{"compound": "Li3 O4 U1", "space_group": "I4/mmm, no. 139", "method": "GGA-PBEsol", "calculated electronic band gap [eV]": 0.18}
{"compound": "BaNdPt4", "space_group": "F-43m", "method": "GGA-PBEsol", "ΔEf [eV atom⁻¹]": -0.86}
{"compound": "Al4 Ga2 Ni1 Y1", "space_group": "R-3m, no. 166", "method": "HSE", "average DOS within approximately ±0.2 eV of the Fermi level [states/eV per atom]": 0.339}
{"compound": "Ni3 O7 Zn1", "space_group": "R-3, no. 148", "system": "+2% equibiaxial strain in (0001)", "method": "HSE", "relative change in the (0001) interplanar spacing [%]": -1.950}
{"compound": "Hg2CdTe3", "space_group": "I4/mmm", "system": "on the lattice of Hg2ZnTe3", "method": "r²SCAN", "average DOS within approximately ±0.2 eV of the Fermi level [states/eV per atom]": 0.459}
{"compound": "stannite-type Cu2ZnGeSe4", "system": "under uniaxial strain of +1% in the [110] direction", "method": "r²SCAN", "average lateral strain [%]": -0.301}
{"compound": "Cu9Hg2Ge", "space_group": "P4/mmm", "method": "r2SCAN+SOC", "average DOS within approximately ±0.4 eV of the Fermi level [states/eV per atom]": 0.264}
{"compound": "ordered W0.5Mo0.5S1.5Te0.5", "system": "two-dimensional structure, ε_biax = +3.2% in plane", "method": "optB88-vdW", "remark": "doubtful", "VBM depth below vacuum [eV]": 5.88}
{"compound": "Pb6S2SeTe3", "space_group": "Pmmm", "method": "HSE", "calculated lowest direct bandgap [eV]": 0.502}
{"compound": "C9H11NO3", "space_group": "P1, no. 1", "system": "pressurized to 2 GPa", "method": "GW (G₀W₀@r2SCAN)", "calculated electronic band gap [eV]": 5.73}
{"compound": "Al1 Ni7", "space_group": "Fm-3m, no. 225", "method": "r²SCAN", "ΔEf [eV atom⁻¹]": -0.20}
{"compound": "FeAgCu2", "space_group": "I-4m2", "method": "MACE-MPA-0 (machine-learned potential)", "remark": "without LO-TO splitting", "highest optical phonon frequency at Γ [cm⁻¹]": 214}
{"compound": "ordered Mg0.6Hg0.2Zn0.2S", "space_group": "R3m, no. 160", "method": "vdW-DF-C09", "remark": "doubtful: it includes the strain energy of another functional's geometry", "ΔEf [eV atom⁻¹]": -1.18}
{"compound": "Ga1 Sc3", "space_group": "Immm, no. 71", "method": "TPSS", "remark": "doubtful: it includes the strain energy of another functional's geometry", "structural energy difference relative to the P63/mmc form [meV atom⁻¹]": -11.27}
{"compound": "Be4Mg2SeTe5", "space_group": "Cm", "system": "at 2 GPa", "method": "GGA-PBEsol", "remark": "doubtful", "hole conductivity effective mass (directional harmonic mean) [m0]": 0.378}
{"compound": "Zn3AsCl3", "space_group": "Pm", "method": "optB88-vdW", "ΔEf [eV atom⁻¹]": -0.90}
{"compound": "Cr2 In1 O6 Ta1", "space_group": "R3, no. 146", "method": "HSE", "net magnetization [Bohr magnetons per atom]": 0.20}
{"compound": "C1 O1 S1", "space_group": "R3m, no. 160", "system": "(10-10) biaxial strain, ε∥ = +2%, ε⊥ = 0", "method": "r2SCAN+D3(BJ)", "calculated lowest direct bandgap [eV]": 5.286}
{"compound": "Cl6 Cs1 In1 Zn1", "space_group": "P312, no. 149", "method": "PBEsol+D3", "remark": "doubtful", "hole conductivity effective mass (directional harmonic mean) [m0]": 2.865}
{"compound": "Hf1 O1", "space_group": "P-62m, no. 189", "system": "under uniaxial strain of -1% in the [11-20] direction", "method": "GGA-PBEsol", "average DOS within approximately ±0.2 eV of the Fermi level [states/eV per atom]": 0.031, "strain energy per atom [meV atom⁻¹]": 1.250, "uniaxial stress (+ tensile, − compressive) [GPa]": -3.245}
{"compound": "Ga1 Ni6 Zr1", "space_group": "P4/mmm, no. 123", "method": "MACE-MPA-0 (machine-learned potential)", "bulk elastic modulus [GPa]": 177}
{"compound": "ordered Sb2Se1.25S0.25Te1.5", "space_group": "Cm, no. 8", "system": "under uniaxial strain of +3% in the [100] direction", "method": "r2SCAN+D3(BJ)", "largest Se–ligand distance in the first coordination shell [Å]": 2.915, "average lateral strain [%]": -0.396}
{"compound": "Cu3 Ni1 Zr12", "space_group": "I4/mmm, no. 139", "method": "MACE-MPA-0 (machine-learned potential)", "average volume per atom [A^3/atom]": 20.2}
{"compound": "La4 Pd3 Rh1", "space_group": "Cm, no. 8", "system": "atomic ordering with Cm symmetry", "method": "r²SCAN", "average volume per atom [A^3/atom]": 25.1}